{"compound": "ThWO5", "space_group": "P-1", "method": "r²SCANh", "cell volume per atom [A^3/atom]": 13.5}
{"compound": "ZrWO4", "space_group": "R-3m", "method": "r²SCAN+U", "cell volume per atom [A^3/atom]": 10.6}
{"compound": "Y3AgCuAuTe6", "space_group": "P1", "method": "strained cells' stresses (r²SCAN)", "longitudinal elastic constant c_l (input to AMSET) [GPa]": 74}
{"compound": "Sr2TeF2", "space_group": "I4/mmm", "method": "r2SCAN meta-GGA", "remark": "or more", "hole effective mass in the heaviest direction [m_0]": 50}